At the PBEsol on HSE06 geometries level, In-site Ag (Ag$_{\mathrm{In}}$) in bixbyite indium oxide in Ia$\bar{3}$ (charge -1, spin 1/2, on the In site with 6 O at a mean 2.19 Å, about C2 symmetry, nucleus: Ag with 6 O at 2.12 to 2.52 Å, part of the defect and with the most spin) (remark: transition-metal guests' couplings missed their lab check; the orbital term is left out, and may be large) shows an a$_{iso}$(¹⁰⁷Ag) of 65.8 MHz and an axial component b of the ¹⁰⁷Ag hyperfine tensor (A$_{∥}$ = A$_{iso}$ + 2b) of 29.3 MHz. According to HSE06, Bi on Al's site in α-AlF3 in R-3c has a zero-phonon line for electron capture in charge state +1 of 8.09 eV, a d$_{FC}$ (electron capture, initial charge state +1) of 1.63 eV, an average phonon energy ⟨ħω⟩ for electron trapping at a defect of charge +1 of 83 meV, a lower-bound estimate of the Huang–Rhys parameter S for electron trapping in charge state +1 of 19.6, a classical NMP barrier (e⁻ capture, initial charge state +1) of 6.37 eV and a PL peak position for radiative electron capture by the +1 charge state of 6.45 eV. According to HSE06//r2SCAN+rVV10, diamond(111), with one H on each top C atom, after adsorbing 1.1 HF per nm² (0.88 nm² cell) (remark: a rebuilt layer, which a real surface needn't reach; r2SCAN+rVV10 missed its lab check on level shifts; this coverage is unstable against its neighbours, or a lower structure was missed) has a valence band maximum of the slab's upper half relative to vacuum of -4.71 eV and a conduction band edge of the slab's upper half on the absolute (vacuum) scale of -0.65 eV. According to PBEsol (partly with r2SCAN force constants) + T-matrix and Boltzmann transport, Ga-site Ir (Ir$_{\mathrm{Ga}}$) in β-gallium oxide (octahedral Ga site, neutral, 1e20 defects/cm³, 300 K, relaxation-time approximation) (remark: the same calculation in r2SCAN missed its lab check) has a phonon frequency at 50% thermal conductivity accumulation of 2.1 THz and a phonon mean free path Λ corresponding to a normalized cumulative thermal conductivity of 50% of 69 nm. According to r2SCAN, La-site Fe (Fe$_{\mathrm{La}}$) in A-type lanthanum oxide (net spin 4 μB at charge -1 and 3 μB at charge -2) (remark: it has rearranged away from the named sites; one vibration describes it poorly; from an extrapolated curve; such values missed their lab check) has a mean number of phonons emitted (Huang–Rhys factor) on relaxing in charge state -2 from the charge -1 geometry of 54. According to r2SCAN+rVV10, the band of the Si-H stretch of SiH bonded to four Mo (one mode per cell) at the reacting site after the step SiH3* → SiH2* + H* (earlier: SiH4 dissociates at its bond to H) on bare Mo(110) (1.1 nm² cell) (remark: not checked against measurements; the product may have lower forms) has an integrated IR absorption intensity per cell, polarised along the surface normal of 34 km/mol. At the r2SCAN-D4//rev-vdW-DF2 level, the sublimation Ga2(C5H10N)2(Me)4(s) → Ga2(C5H10N)2(Me)4(g) (C5H10N has SMILES [NH-]C1CCCC1) (molecular crystal, space group P21, hypothetical packing copied from the Al analogue) (remark: the same calculation in rev-vdW-DF2 missed its lab check on differences between like compounds) shows a sublimation energy excluding zero-point and thermal contributions of 113.7 kJ/mol, an enthalpy change on sublimation at 298 K of 109.7 kJ/mol and a D4 dispersion contribution to the static sublimation energy of 79.2 kJ/mol. According to binary-encounter-Bethe (BEB) theory on G0W0 levels//ωB97X-D3(BJ), gaseous NbO(OMe)2 (name: dimethoxooxoniobium) (remark: not checked against measurements) has a total cross section for ionization by electron impact at 8 eV of 0.0564 Å², a total cross section for ionization by electron impact at 10 eV of 0.301 Å², a total cross section for ionization by electron impact at 12 eV of 0.817 Å², a total cross section for ionization by electron impact at 15 eV of 2.49 Å², a total cross section for ionization by electron impact at 20 eV of 5.80 Å² and a total cross section for ionization by electron impact at 30 eV of 10.6 Å². At the LDA level, antipolar orthorhombic (Pbca) ZrO2 with Ga on 6.25% of the cation sites and compensating vacancies on 1.56% of the O sites (clamped to the polar phase's (001) plane at 0% biaxial strain, in its own lowest orientation, one quasi-random Zr30Ga2O63 cell) (remark: not checked against measurements) shows a smallest pseudocubic lattice constant of 4.983 angstrom, a length of the middle pseudocubic axis of 5.007 angstrom and a largest pseudocubic lattice parameter of 5.197 angstrom. At the r2SCAN-D4//ωB97X-D3(BJ) level, the gas-phase ion-pair formation e⁻ + GeMe2(NMe2) → GeMe2⁻ + NMe2⁺ (rearranged) + e⁻ (remark: not checked against measurements) shows a minimum energy thermochemically required for the reaction at 0 K of 7.34 eV. At the r2SCAN on r2SCAN+rVV10 geometries level, the reaction B-C + CH3OH → B-OCH3 + H-C of one molecule with one B-C bond in amorphous SiBCN network in which 8% of the atoms are hydrogen (simulation cell Si$_{28}$B$_{24}$N$_{54}$C$_{8}$H$_{10}$) (at one 1.6 Å bond picked as typical, with the attacked B bonded to 2 N and 1 C, and the leaving C to 2 B and 2 Si at angles of 92°, 118° and 121° to the bond) (remark: barely checked against measurements; the glass is a bond-switching model; this glass's gap and easiest reactions may be those of defects; probably about 0.2 eV too low, to judge by coupled cluster on molecules) shows a saddle-point energy (isolated molecule + pristine glass taken as zero) of 2.85 eV. According to PBEsol on r2SCAN+rVV10 geometries, NaTaO$_{3}$ with the perovskite structure ((111) film at -2% biaxial strain, space group P21/c, pseudocubic axes a ≤ b ≤ c) (remark: not checked against measurements) has an average a-axis dynamical effective charge of sodium of 1.07 e, a ⟨Z*$_{bb}$⟩ of Na of 1.05 e, a Born effective charge along c averaged over all Na ions of 1.05 e, an average a-axis dynamical effective charge of tantalum of 8.25 e, a ⟨Z*$_{bb}$⟩ of Ta of 8.23 e and a Born effective charge along c averaged over all Ta ions of 8.23 e. At the B3LYP-D4/C-PCM level, the intermediate for Ga-N bond breaking in aqueous HCl etching of GaN (cluster model GaF$_{2}$(H$_{2}$O)-NHGa(OH)$_{2}$(H$_{2}$O)) (3 further explicit waters, etchant at 1 mol/L, its parts already together, a path on which the metal first binds the new group; at this point: with the bond whole and a new group other than water on the metal) shows a length of the Ga–N bond to the leaving group of 1.973 angstrom, a new Ga–Cl bond length of 2.232 angstrom and a ∠(new ligand–central atom–leaving group) of 117 deg. At the PBEsol on HSE06 geometries level, Si-site Pt (Pt$_{\mathrm{Si}}$) in 4H-silicon carbide in P6$_{3}$mc (4H polytype, charge +1, spin 1/2, on the hexagonal site of Si, about Cs symmetry, nucleus: C with 4 Si at 1.88 to 1.89 Å, 4.79 Å from the atom with the most spin) shows a carbon-13 contact hyperfine coupling of 10.3 MHz, a dipolar ¹³C hyperfine coupling constant T (A∥ = a$_{iso}$ + 2T) of 2.46 MHz and a net spin within the atom's Voronoi cell of 0.024 electrons. According to CCSD(T)//ωB97X-D3(BJ), the gas-phase ion-pair formation e⁻ + TaCl3(OMe) → TaCl3⁻ + OCH3⁺ (rearranged) + e⁻ (remark: not checked against measurements; a ground state's spin is unsure) has a minimum energy thermochemically required for the reaction at 0 K of 10.36 eV. At the r2SCAN on r2SCAN+rVV10 geometries level, a surface O atom (bonded to 3 Hf, and to Sn of the adsorbate; 1.3 Å below the adsorbate-free surface's top heavy atom) beside the adsorbed product of the step O-Sn(NMe2)3* + H2O → O-Sn(NMe2)2(OH)* + HNMe2 (earlier: Sn(NMe2)4 binds at O-H and loses NMe2 as HNMe2) on hydroxylated ($\bar{1}$11) surface of monoclinic HfO$_{2}$ with 2.3 terminal and 2.3 bridging OH groups per nm² (coverage 0.76 per nm²) (remark: the product may have lower forms) shows a Bader charge on O in the ground state of -1.35 e and a Bader atomic charge q(O) in the core-hole final state, hole charge counted of -0.83 e. At the DD-r2SCAN level, the S–Li complex (S$_{\mathrm{N}}$–Li$_{\mathrm{Al}}$) in wurtzite aluminum nitride (in its lowest form at each charge) (remark: not checked against measurements) shows a charge-state transition level (0/-) referenced to the VBM of 1.85 eV, a pressure coefficient of ε(0/-1) − E$_{V}$ of -1 meV/GPa and a pressure coefficient of the (0/-1) transition level relative to the conduction band, as depth below the CBM of 45 meV/GPa. At the r2SCAN+rVV10 level, an individual Mo adatom on Ag(111) at +3% (tensile) in-plane biaxial strain (remark: not checked against measurements) shows a hopping diffusion barrier E$_{hop}$ along the lowest-barrier direction of 0.036 eV. At the HSE06 level, oxygen vacancy with incorporated hydrogen near the interface between amorphous ZrO$_{2}$ and the amorphous Al$_{2}$O$_{3}$ beneath it (0.1 Å into the amorphous Al2O3 from interface 1) (remark: one site in one model; shallow levels aren't counted; the passivant doesn't stay bonded at the defect; the defect moves or rebonds away from this site; includes a wider rearrangement of the stack) shows a stable charge state at the a-ZrO$_{2}$ VBM of 3 e and a stable charge state with the Fermi level at the conduction band minimum of a-ZrO$_{2}$ of -1 e. According to optB88-vdW//rev-vdW-DF2, SiH$_{3}$SiH$_{2}$ adsorbed on Si-terminated tetragonal WSi$_{2}$(112) precovered with 4.8 CH$_{3}$ per nm² (1.24 nm² cell) (remark: the same calculation in rev-vdW-DF2 missed its lab check on clean surfaces; the layer rearranges into a higher form than its reference, and a lower one may exist) has an energy of formation from SiH$_{4}$(g) and H$_{2}$(g) of 0.38 eV and a shift in adsorption energy vs. the clean surface (positive if weaker) of 1.35 eV. According to r2SCAN, the Ti-O pair (Ti on Al's site and interstitial O) in RuAl in Pm-3m (CsCl type structure, 108-site supercell, 4.52 Å apart, sharing no host neighbours, O beside 2 Al and 1 Ru) has an excess relaxation volume of the pair over the two separated defects combined of 0.1 Å³, a maximum displacement d$_{max}$ of the host atoms of 0.32 angstrom, a partial charge on titanium from Bader analysis of 1.46 e, a shortest titanium-ruthenium distance of 2.59 angstrom, an off-center displacement of Ti of 0.02 angstrom and a partial charge on oxygen from Bader analysis of -1.42 e. According to r2SCAN, an O atom (bonded to 3 In and 1 Zn; 2.51 Å from the defect) at an O vacancy (charge +2; the missing O was bonded to 3 In; nearest metals In at 2.1 Å, In at 2.3 Å, In at 2.4 Å, In at 3.0 Å and In at 3.2 Å) in amorphous mixed oxide of indium, gallium and zinc in the atomic proportions 5:1:6 (remark: such values missed their lab check; a learned potential made the glass) has a ¹⁷O C_Q of 2.06 MHz and an asymmetry parameter of the nuclear quadrupole interaction of 0.87. According to r2SCAN, N on As's site next to a vacancy of As in zinc-blende GaAs in F-43m (charge +3, Cs symmetry) has a shortest N–Ga bond length at the defect (64-site supercell, single k-point) of 1.968 angstrom and a total spin magnetic moment of 0 Bohr magnetons. At the r2SCAN+rVV10 level, a ferroelectric Pca2_1 ZrO$_{2}$(001) film sandwiched between Ti-terminated TiC(111) electrodes under short-circuit conditions (8 cation planes thick, rock-salt TiC strained to fit the film, abrupt single-domain model, polarization counted from cubic fluorite) (remark: not checked against measurements; the film became distorted at an interface) shows an out-of-plane polarization P$_{z}$ of the film's central structure, evaluated at zero field with cubic fluorite as the reference of 53.1 μC cm⁻², an electric displacement D at the film center of 52.7 μC cm⁻², a mid-film strain along the film normal, referenced to bulk with identical in-plane lattice constants of 0.1 % and an average out-of-plane polar off-centering of cations relative to anions in the bulk of 0.29 angstrom. According to optB88-vdW//rev-vdW-DF2, the reaction Rh(CH2CHCHCH2)(Cp)* → Rh(cyclo[CCHCHCHCH])(CH2CHCHCH2)* + H* on Rh(211) precovered with 7.3 CO per nm² (1.78 nm² cell) (remark: the same calculation in rev-vdW-DF2 missed its lab check on clean surfaces' barriers; it binds differently on the clean surface) has a change in apparent activation energy relative to the clean surface, both measured from the gas phase of 1.40 eV. At the rev-vdW-DF2 level, SiH$_{3}$SiH$_{2}$ on Si-terminated NbSi$_{2}$(10$\bar{1}$2) with 13.7 preadsorbed Si atoms per nm² (1.53 nm² cell) (remark: the layer has a lower arrangement that the search missed) shows a Bader charge on the adsorbate (net) of 0.07 e, an adsorption-induced work function shift Δφ of -0.17 eV and a highest harmonic wavenumber of the adsorbate of 2153 cm⁻¹. At the HSE06 level, Se-site I (I$_{\mathrm{Se}}$) in monoclinic arsenic triselenide in P2$_{1}$/c (on the 4e site with 2 As neighbours at a mean 2.43 Å) shows a closest iodine–arsenic distance, charge state +1 of 2.64 angstrom, a displacement of I from the lattice site in charge state +1 of 0.19 angstrom, a closest iodine–arsenic distance, charge state 0 of 2.65 angstrom, a displacement of I from the lattice site in charge state 0 of 0.39 angstrom, a closest iodine–arsenic distance, charge state -1 of 2.63 angstrom and a displacement of I from the lattice site in charge state -1 of 0.46 angstrom. According to ωB97X-D3(BJ), the precursor complex in the gas-phase ligand metathesis of RhCl3 with SiH3N(CH3)2 yielding Rh(N(CH3)2)Cl2 and SiH3Cl (S = 0) (remark: a ground state's spin is unsure) has an entropy difference ΔS vs. free reactants (298 K, 1 bar) of -208.9 J/(mol K). At the r2SCAN on HSE06 geometries level, Si-site Ir (Ir$_{\mathrm{Si}}$) in beta-silicon nitride (charge -2, spin 1/2, about C1 symmetry, nucleus: Si with 4 N at 1.63 to 1.77 Å, 3.04 Å from the atom with the most spin) (remark: the ground state is unsure) shows a net spin within the atom's Voronoi cell of 0.004 electrons. At the r2SCAN level, a SnS-type PbSnSeTe monolayer in which Sn and Te sit on the upper side and Pb and Se on the lower side (relaxed from a polar start) (remark: not checked against measurements) shows a valence band maximum with respect to the top-surface vacuum level of -4.399 eV and a conduction band edge E$_{c}$ relative to the vacuum level on the upper side of -3.447 eV. At the LAK on r2SCAN geometries level, a Ga atom (bonded to 5 O; 3.85 Å from the defect) at interstitial H (charge -1; as H on metal; nearest metals Ga at 1.5 Å, Ga at 3.0 Å, Ga at 3.0 Å, Ga at 3.2 Å and Ga at 3.3 Å) in amorphous In-Ga-O with In:Ga = 1:5 (remark: such values missed their lab check; a learned potential made the glass; usually not the lowest form at this charge) shows a ⁷¹Ga quadrupole coupling constant (C_Q) of -16.3 MHz. According to CCSD(T) with measured sublimation enthalpies, the reaction WO2Cl2(g) + 2/3 NH3(g) → W(s) + 1/3 N2(g) + O2(g) + 2 HCl(g) has a ΔH$_{r}$ at 298 K of 5.79 eV.